Simulation summary

zinc-blende SiGe, B–vacancy defect pair (B_Si–V_Si), ordered compound, not a random alloy, M_tot(q = -2) = 1 μB, M_tot(q = -3) = 0 μB by HISS (remark: the spin is unsure; the same atoms are lower as another defect; a lower electronic state was found; the pair isn't bound at some charges; such values missed their lab check) => emission width at 0 K (hole capture at charge -3) 0.09 eV
beta-gallia in No. 12, vacancy–H defect pair (V_Ga–Hᵢ), 4-coordinate Ga site, mean Ga–O bond length 1.84 Å, spin-only moments 1 μB (charge +1) and 2 μB (charge 0), charge +1 in a higher-lying local minimum by hybrid DFT (HSE06) (remark: may be a broken-symmetry spin state; one charge is never the lowest (negative U); the spin is unsure; such values missed their lab check) => emission width at 0 K (electron capture at charge +1) 0.51 eV
4H-carborundum, vacancy–H defect pair (V_C–Hᵢ), k-type C site, M = 1 μB (q = +2), M = 0 μB (q = +1), metastable structure at q = +2 by hybrid DFT (HSE06) (remark: one charge is never the lowest (negative U); such values missed their lab check) => emission width at 0 K (electron capture at charge +2) 0.43 eV
β-trisilicon tetranitride, B–Si defect pair (B_Si–Si_N), at the N site with 3 Si neighbors (average distance 1.73 Å), spin moment 0 μB in the 0 charge state and 1 μB in the -1 charge state by HISS (remark: the same atoms are lower as another defect; one charge is never the lowest (negative U); such values missed their lab check) => emission width at 0 K (hole capture at charge -1) 0.46 eV
α-quartz silicon(IV) oxide, C–Li defect pair (C_O–Liᵢ), net spin moment: 1 μB for charge 0, 0 μB for charge -1 by DD-r²SCAN (remark: such values missed their lab check) => emission width at 0 K (electron capture at charge 0) 0.68 eV, emission width at 0 K (hole capture at charge -1) 0.68 eV
monoclinic zirconium oxide, substitutional As on the O site (As_O), at the O site with 3 Zr neighbors (average distance 2.09 Å), spin moment 1 μB in the +2 charge state and 0 μB in the +1 charge state by hybrid DFT (HSE06) (remark: it has rearranged away from the named sites; one charge is never the lowest (negative U); such values missed their lab check) => emission width at 0 K (electron capture at charge +2) 0.42 eV
wurtzite ZnO in P63mc, Sn on Zn's site next to interstitial H, net spin 1 μB at charge +2 and 0 μB at charge +1 by HISS (remark: one charge is never the lowest (negative U); the pair isn't bound at some charges; such values missed their lab check) => emission width at 0 K (electron capture at charge +2) 0.45 eV
rutile titanium(IV) oxide, substitutional W on the Ti site (W_Ti), net spin moment: 1 μB for charge +1, 2 μB for charge 0 by DD-r²SCAN (remark: depends on the cell's size; the host also self-traps holes; such values missed their lab check) => emission width at 0 K (hole capture at charge 0) 0.54 eV
hexagonal gallium mononitride, P–vacancy defect pair (P_N–V_Ga), net spin moment: 1 μB for charge -2, 0 μB for charge -3 by hybrid DFT (HSE06) (remark: the same atoms are lower as another defect; such values missed their lab check) => emission width at 0 K (hole capture at charge -3) 0.35 eV
wurtzite AlN in P63mc, vacancy of Al next to a vacancy of N, net spin 1 μB at charge +1 and 0 μB at charge 0, in a metastable form at charge 0 by DFT (r2SCAN) (remark: such values missed their lab check) => emission width at 0 K (electron capture at charge +1) 0.54 eV, emission width at 0 K (hole capture at charge 0) 0.41 eV
hafnium zirconate in No. 7, N in an interstitial position (Nᵢ), total magnetic moment 0 μB for q = +3 and 1 μB for q = +2, metastable configuration at q = +3 by HISS (remark: such values missed their lab check) => emission width at 0 K (electron capture at charge +3) 0.53 eV
cubic yttrium(III) oxide in No. 206, substitutional Ni on the Y site (Ni_Y), at the Y site with 6 O neighbors (average distance 2.28 Å), spin moment 0 μB in the +1 charge state and 1 μB in the 0 charge state by DFT (r2SCAN) (remark: a lower electronic state was found; such values missed their lab check) => emission width at 0 K (electron capture at charge +1) 0.52 eV